Computed values

CsNa2CeI6 in R3, rhombohedral by r²SCAN+U → calculated minimum direct band gap 2.11 eV, calculated E_gap with SO coupling 2.03 eV
Rb3Sr2TaO6 in C2/m by r2SCAN meta-GGA → calculated minimum direct band gap 3.95 eV, calculated E_gap with SO coupling 3.94 eV